Simulation summary

* HfZrTa3NbC6 in Cm, +2.25% uniaxial strain along [001]: DFT (r2SCAN) first-shell Nb bond distance (max.) 2.318 Å, average lateral strain -0.475 %
* Nb3CrN4 in Imm2, No. 44, -1.5% equibiaxial strain in (010): DFT-PBEsol first-shell Nb bond distance (max.) 2.236 Å, lattice strain perpendicular to the (010) planes 0.644 %
* Nb3Mo3PtAl in Pmm2, -1.5% biaxial strain in the (100) plane: DFT-PBEsol first-shell Nb bond distance (max.) 3.094 Å, lattice strain perpendicular to the (100) planes 0.933 %
* aluminium niobate in Pbcn, No. 60, -2.4% equibiaxial strain in (001): DFT (r2SCAN) first-shell Nb bond distance (max.) 2.062 Å, lattice strain perpendicular to the (001) planes 2.094 %
* NbMo in Cmmm, No. 65, at p = 16 GPa: DFT-PBE first-shell Nb bond distance (max.) 2.743 Å, volumetric strain -6.316 %
* TaNb2C3 in Immm: DFT (r2SCAN) first-shell Nb bond distance (max.) 2.250 Å
* VNbO4 in Cmmm, No. 65, +1.6% equibiaxial strain in (001): DFT-PBEsol first-shell Nb bond distance (max.) 2.020 Å, lattice strain perpendicular to the (001) planes -1.393 %
* TaNbO5 in Pmn21, +3% biaxial strain in the (001) plane: DFT (LDA) first-shell Nb bond distance (max.) 2.201 Å, lattice strain perpendicular to the (001) planes -2.437 %
* rhombohedral perovskite potassium niobium oxide, uniaxial [11-20] strain of +1%: DFT-PBE (remark: doubtful) first-shell Nb bond distance (max.) 1.944 Å
* NiNb2S5 in Cmcm, No. 63, -0.75% equibiaxial strain in (010): PBE+D3(BJ) first-shell Nb bond distance (max.) 2.736 Å, lattice strain perpendicular to the (010) planes 0.546 %
* La2TaNbO8 in P2, No. 3, uniaxial [001] strain of -0.5%: DFT-PBEsol first-shell Nb bond distance (max.) 2.226 Å, average lateral strain 0.174 %
* V2TaNbO8 in C2/m, No. 12, uniaxial [100] strain of +1.5%: DFT-PBE first-shell Nb bond distance (max.) 2.017 Å, average lateral strain -0.571 %
* Ta3NbO10 in Cm, No. 8, -1.5% equibiaxial strain in (100): DFT-PBEsol first-shell Nb bond distance (max.) 2.239 Å, lattice strain perpendicular to the (100) planes 1.899 %
* Li2TaNbO6 in C2/m, No. 12, uniaxial [100] strain of +2.4%: DFT-PBEsol first-shell Nb bond distance (max.) 2.035 Å, average lateral strain -0.442 %
* niobium subcarbide in Pnma, No. 62, uniaxial [010] strain of +0.8%: DFT-PBEsol first-shell Nb bond distance (max.) 2.213 Å, average lateral strain -0.199 %
* NbTi3Si4 in Pmmm, No. 47, +0.5% equibiaxial strain in (001): DFT-PBEsol first-shell Nb bond distance (max.) 2.878 Å, lattice strain perpendicular to the (001) planes -0.516 %